Simulation summary

- MgZnSSe (space group No. 156), neutral sulfur vacancy (V_S), 36-atom supercell, elemental reference states: PBE+D3(BJ) (remark: doubtful: it includes the strain energy of another functional's geometry) defect formation energy 4.05 eV
- NbWB₂ (space group No. 38): DFT-LDA lattice constant a 3.095 Å, lattice constant b 3.200 Å, lattice constant c 8.521 Å, density 11.74 g/cm³, mean distance to the nearest neighbour 2.096 Å, shortest distance between two atoms 1.849 Å
- HfMoS4 (space group Cm): r2SCAN+D3(BJ) lattice constant a 5.793 Å, lattice constant b 3.343 Å, lattice constant c 12.35 Å, density 5.661 g/cm³, mean distance to the nearest neighbour 2.474 Å, mean distance from Hf to its 6 nearest neighbours 2.504 Å
- AlB2-type HfB₂ (space group No. 191), oxygen-on-boron substitution (O_B), sublattice concentration 1/16: r2SCAN meta-GGA substitution energy 1.86 eV
- ZrSnTe₄ (space group No. 10), neutral interstitial tin (Snᵢ), 24-atom supercell, elemental reference states: DFT-LDA (remark: doubtful: it includes the strain energy of another functional's geometry) defect formation energy -0.25 eV
- WN (101̄0) (space group No. 186), film thickness 10.1 Å: DFT-LDA density of states within about 0.4 eV of the Fermi level 0.625 states/eV per atom
- TiV₃O₈ (space group No. 65), neutral antisite titanium on the vanadium sublattice (Ti_V) (site 1 of 2), 24-site supercell: DFT (PBEsol) density of states within about 0.4 eV of the Fermi level 0.405 states/eV per atom, spin polarisation near the Fermi level 75.38 %, net spin moment of the cell 5 μB, largest spin moment on one atom 0.788 μB
- Ti3CN2 (space group P-3m1), Se substituting for N, 1 in 8: SevenNet-0 (machine-learned potential) substitution energy 3.98 eV
- rutile TiO₂ (110) (space group No. 136), film thickness 16.2 Å: DFT (PBE) (remark: doubtful: it includes the strain energy of another functional's geometry) surface energy 0.52 J/m² [expt.: TiO2 (rutile, P42/mnm): mean surface energy = 2.2 J/m² (calorimetry)]
- B₆N₃AsP₂ (space group No. 157): GFN1-xTB (tight binding) bulk modulus 211 GPa
- Al₂GaSe₂S (space group No. 8): PBE+D3(BJ) (remark: doubtful) mean electron mass 0.45 electron masses
- 2H-WTe2 (space group P63/mmc), sheet, 4 layers: DFT-LDA ionization potential 4.93 eV